{"formula": "SnBeCl4", "sg": "Pmn21", "xc": "r2SCAN+rVV10", "valence-band separation E_v1 − E_v2 [eV]": 0.03}
{"formula": "C15H13BrO4", "sg": "P-1", "xc": "r2SCAN+rVV10", "valence-band separation E_v1 − E_v2 [eV]": 0.00}
{"formula": "BeRb2Cs2Sb2", "sg": "R-3m", "xc": "r2SCAN+rVV10", "valence-band separation E_v1 − E_v2 [eV]": 0.03}
{"formula": "Y2SrGeN4", "sg": "Cmcm", "xc": "r2SCAN meta-GGA", "valence-band separation E_v1 − E_v2 [eV]": 0.00}
{"formula": "GaZnAgTe3", "sg": "Cm", "xc": "r2SCAN+rVV10", "valence-band separation E_v1 − E_v2 [eV]": 0.36}
{"formula": "chloraluminite (AlCl3·6H2O)", "xc": "r2SCAN+rVV10", "valence-band separation E_v1 − E_v2 [eV]": 0.08}
{"formula": "V3LaO9", "sg": "P21/m", "xc": "r2SCAN meta-GGA", "valence-band separation E_v1 − E_v2 [eV]": 0.00}
{"formula": "Cd3O2S", "sg": "Cc", "xc": "r2SCAN meta-GGA", "valence-band separation E_v1 − E_v2 [eV]": 0.03}
{"formula": "CuRb3O2", "sg": "P21/c", "xc": "r2SCAN meta-GGA", "valence-band separation E_v1 − E_v2 [eV]": 0.00}
{"formula": "HgAlIO6", "sg": "P-31c", "xc": "r2SCAN meta-GGA", "valence-band separation E_v1 − E_v2 [eV]": 0.00}
{"formula": "CsSn", "sg": "I41/acd", "xc": "r2SCAN meta-GGA", "valence-band separation E_v1 − E_v2 [eV]": 0.13}
{"formula": "Cd2TlSbO6", "sg": "R3", "xc": "r2SCAN meta-GGA", "valence-band separation E_v1 − E_v2 [eV]": 0.00}
{"formula": "CuRb2AsO4", "sg": "P21/m", "xc": "r2SCAN meta-GGA", "valence-band separation E_v1 − E_v2 [eV]": 0.42}
{"formula": "PdO2", "sg": "R-3m", "xc": "r2SCAN+rVV10", "valence-band separation E_v1 − E_v2 [eV]": 0.74}
{"formula": "ZnRb2Cs2P2", "sg": "R-3m", "xc": "r2SCAN+rVV10", "valence-band separation E_v1 − E_v2 [eV]": 0.28}
{"formula": "Ti2NpLiO8", "sg": "C2/m", "xc": "r2SCAN meta-GGA", "valence-band separation E_v1 − E_v2 [eV]": 0.15}
{"formula": "Ga2Rb2Sb2Se", "sg": "C2/m", "xc": "r2SCAN+rVV10", "valence-band separation E_v1 − E_v2 [eV]": 0.25}
{"formula": "C14H16O4Se", "sg": "C2/c", "xc": "r2SCAN+rVV10", "valence-band separation E_v1 − E_v2 [eV]": 0.00}
{"formula": "HgAg2CaBr6", "sg": "R3", "xc": "r2SCAN+rVV10", "valence-band separation E_v1 − E_v2 [eV]": 0.00}
{"formula": "LaP5", "sg": "P21/m", "xc": "r2SCAN meta-GGA", "valence-band separation E_v1 − E_v2 [eV]": 0.25}
{"formula": "LiUO2(PO4)·4H2O", "sg": "P4/n", "xc": "r2SCAN+rVV10", "valence-band separation E_v1 − E_v2 [eV]": 0.00}
{"formula": "InSr2SbO6", "sg": "C2/m", "xc": "r2SCAN meta-GGA", "valence-band separation E_v1 − E_v2 [eV]": 0.13}
{"formula": "Zr2Na3KSe6", "sg": "C2/m", "xc": "r2SCAN+rVV10", "valence-band separation E_v1 − E_v2 [eV]": 0.03}
{"formula": "C17H18N4S", "sg": "P-1", "xc": "r2SCAN+rVV10", "valence-band separation E_v1 − E_v2 [eV]": 0.00}
{"formula": "Ca6As2PBr3", "sg": "C2/m", "xc": "r2SCAN+rVV10", "valence-band separation E_v1 − E_v2 [eV]": 0.00}
{"formula": "AlInS3", "sg": "P61", "xc": "r2SCAN meta-GGA", "valence-band separation E_v1 − E_v2 [eV]": 0.00}
{"formula": "InZnNaF4", "sg": "P21/m", "xc": "r2SCAN meta-GGA", "valence-band separation E_v1 − E_v2 [eV]": 0.66}
{"formula": "Ba2As2O5", "sg": "P21/c", "xc": "r2SCAN meta-GGA", "valence-band separation E_v1 − E_v2 [eV]": 0.00}
{"formula": "CrPHS", "sg": "R3m", "xc": "r2SCAN+rVV10", "valence-band separation E_v1 − E_v2 [eV]": 1.11}
{"formula": "ScBaNaSi2O7", "sg": "P21/m", "xc": "r2SCAN meta-GGA", "valence-band separation E_v1 − E_v2 [eV]": 0.01}